{"compound": "Al4Ag8Pr", "space_group": "No. 139", "system": "(100)-oriented surface", "method": "RPBE", "E_ad of O using RPBE [eV]": -0.77, "E_ads of OH (RPBE) [eV]": -0.99, "DFT-RPBE adsorption energy of atomic oxygen minus that of OH [eV]": 0.22}
{"compound": "BiIn2Te", "space_group": "No. 164", "system": "(0001)-oriented surface", "method": "RPBE", "E_ad of O using RPBE [eV]": 1.89, "E_ads of CO (RPBE) [eV]": -0.01, "DFT-RPBE adsorption energy of atomic oxygen minus that of CO [eV]": 1.90}
{"compound": "A15 Zr3Sn", "space_group": "Pm-3n", "system": "(100) surface", "method": "RPBE", "E_ad of O using RPBE [eV]": -3.06, "E_ads of CO (RPBE) [eV]": -2.49, "DFT-RPBE adsorption energy of atomic oxygen minus that of CO [eV]": -0.57}
{"compound": "NbRhSi", "space_group": "Pnma", "method": "RPBE", "remark": "−1.91 eV on another face", "E_ad of O using RPBE [eV]": -1.254}